First-principles data

| formula | space group | case | method | remark | result |
|---|---|---|---|---|---|
| CrB-type niobium monoboride | - | -0.8% equibiaxial strain in (001) | AM05 | - | electronic DOS in a window of about ±0.2 eV centered on the Fermi energy 0.230 states/eV per atom; average band velocity magnitude at E_F 6.086 10⁵ m/s; strain energy 2.856 meV/atom; mean biaxial stress (tension positive) -5.046 GPa |
| Pt2Al3 | #164 | - | r2SCAN-L | - | electronic DOS in a window of about ±0.2 eV centered on the Fermi energy 0.174 states/eV per atom |
| HfFe4Pd | #216 | applied [110]–[001] shear of +4.5% | HSE | - | electronic DOS in a window of about ±0.2 eV centered on the Fermi energy 0.479 states/eV per atom; spin polarisation in the vicinity of the Fermi level -26.95 %; maximum site-projected spin moment 3.084 μB; strain energy 7.368 meV/atom; shear stress component 3.707 GPa |
| Gd3ScO | Pm-3m | at 6 GPa | r²SCAN | not the ground state | electronic DOS in a window of about ±0.2 eV centered on the Fermi energy 0.911 states/eV per atom; spin polarisation in the vicinity of the Fermi level -9.48 %; maximum site-projected spin moment 6.953 μB |
| TiAu4Ag | C2/m | - | optB88-vdW | doubtful: the cells may differ in a second way, such as a distortion that only some of them made, so their differences needn't come from the stated change | electronic DOS in a window of about ±0.2 eV centered on the Fermi energy 0.583 states/eV per atom |
| Ti5AlC2 | P-6m2 | - | OFR2 | - | electronic DOS in a window of about ±0.2 eV centered on the Fermi energy 0.453 states/eV per atom |
| CsCdBi | P4/nmm | - | r2SCAN+SOC | - | electronic DOS in a window of about ±0.2 eV centered on the Fermi energy 0.122 states/eV per atom |
| LaTi2Ga4 | #139 | - | r²SCAN | - | electronic DOS in a window of about ±0.2 eV centered on the Fermi energy 0.768 states/eV per atom |
| TaRh | #123 | - | LDA | - | electronic DOS in a window of about ±0.2 eV centered on the Fermi energy 0.739 states/eV per atom; average band velocity magnitude at E_F 6.325 10⁵ m/s |
| LaZnAl | C2/m | on the lattice of LaNiAl | MS-PBEl | doubtful: a control may not isolate what it is meant to, or may not be quite as described | electronic DOS in a window of about ±0.2 eV centered on the Fermi energy 0.385 states/eV per atom |
| PdRh2 | P-3m1 | - | SCAN | - | electronic DOS in a window of about ±0.2 eV centered on the Fermi energy 1.550 states/eV per atom; average band velocity magnitude at E_F 3.705 10⁵ m/s |
| Y3Au2In | #123 | +1% equibiaxial strain in (100) | MS-B86bl | - | electronic DOS in a window of about ±0.2 eV centered on the Fermi energy 0.584 states/eV per atom; strain energy 1.709 meV/atom; mean biaxial stress (tension positive) 1.088 GPa |
| MgPd2Zn3 | P6/mmm | - | r²SCAN | - | electronic DOS in a window of about ±0.2 eV centered on the Fermi energy 0.304 states/eV per atom; Drude plasma energy ħω_p averaged over directions 6.494 eV; in-plane Drude plasma frequency 5.412 eV; c-axis Drude plasma frequency 8.243 eV; ⟨ρλ⟩ (orientational average) 11.31 10⁻¹⁶ Ω m²; ab-plane ρ × λ 14.53 10⁻¹⁶ Ω m² |
| Ba2MnZn2Sb2O2 | #139 | - | HSE | - | electronic DOS in a window of about ±0.2 eV centered on the Fermi energy 0.019 states/eV per atom; maximum site-projected spin moment 4.380 μB |
| Sc3Ir2In | #123 | - | LDA | - | electronic DOS in a window of about ±0.2 eV centered on the Fermi energy 0.408 states/eV per atom |
| Cr6S | P-31m | - | GGA-PBEsol | - | electronic DOS in a window of about ±0.2 eV centered on the Fermi energy 0.980 states/eV per atom; polycrystalline shear modulus in the Voigt-Reuss-Hill approximation 63.69 GPa; aggregate Young's modulus Y (VRH) 174.0 GPa; c11 321.7 GPa; c12 195.3 GPa; c13 176.2 GPa |
| Hf3NbCN3 | #25 | - | HISS | doubtful: the k-mesh, or the interpolation on it, may be too coarse | electronic DOS in a window of about ±0.2 eV centered on the Fermi energy 0.231 states/eV per atom |
| Nb5Cu | #123 | - | GGA-PBEsol | - | electronic DOS in a window of about ±0.2 eV centered on the Fermi energy 1.001 states/eV per atom; Drude plasma energy ħω_p averaged over directions 5.970 eV; in-plane Drude plasma frequency 6.402 eV; c-axis Drude plasma frequency 4.994 eV; ⟨ρλ⟩ (orientational average) 7.112 10⁻¹⁶ Ω m²; ab-plane ρ × λ 6.067 10⁻¹⁶ Ω m² |
| Pd3Au | #65 | - | TM | - | electronic DOS in a window of about ±0.2 eV centered on the Fermi energy 1.423 states/eV per atom |
| TaReMoP3 | #8 | - | MS-PBEl | - | electronic DOS in a window of about ±0.2 eV centered on the Fermi energy 0.407 states/eV per atom |
| Ni2AuAg | #225 | - | LAK | - | electronic DOS in a window of about ±0.2 eV centered on the Fermi energy 1.198 states/eV per atom; average band velocity magnitude at E_F 2.495 10⁵ m/s; spin polarisation in the vicinity of the Fermi level -74.68 %; maximum site-projected spin moment 0.658 μB |
| NbW3 | #71 | - | GGA-PBEsol | - | electronic DOS in a window of about ±0.2 eV centered on the Fermi energy 0.394 states/eV per atom; average band velocity magnitude at E_F 7.837 10⁵ m/s; polycrystalline shear modulus in the Voigt-Reuss-Hill approximation 128.9 GPa; aggregate Young's modulus Y (VRH) 336.2 GPa; ν (Hill average) 0.304; longitudinal sound speed in the polycrystalline material 5.244 km/s |
| ScZrAl4 | #216 | at the lattice parameters of ScZrGa4 | r2SCAN-L | - | electronic DOS in a window of about ±0.2 eV centered on the Fermi energy 0.378 states/eV per atom |
| NbZr2C | #63 | +3% equibiaxial strain in (010) | HSE | - | electronic DOS in a window of about ±0.2 eV centered on the Fermi energy 0.728 states/eV per atom; strain energy 25.39 meV/atom; mean biaxial stress (tension positive) 7.639 GPa |